BeSe [P-3m1, #164] was studied in rev-vdW-DF2, where its direction-averaged hole mass m_h (harmonic mean) equals 0.471 m₀, its VRH shear modulus G equals 20.67 GPa, its VRH Young's modulus equals 52.09 GPa, its C11 equals 135.3 GPa, its C12 equals 35.82 GPa and its C13 equals 5.19 GPa.

CdIn2SnAs4 [I-42m, #121] was studied in TASK, where its direction-averaged hole mass m_h (harmonic mean) equals 0.083 m₀.

A sheet of PbGeI4 [C2/m] (2 layers) was studied in rVV10 (remark: doubtful), where its direction-averaged hole mass m_h (harmonic mean) equals 1.383 m₀.

Within r2SCAN, In5GaPAs5 [Cm, #8] (remark: doubtful: the gap is so narrow that the bands may be inverted) is found to have a direction-averaged hole mass m_h (harmonic mean) of 0.066 m₀.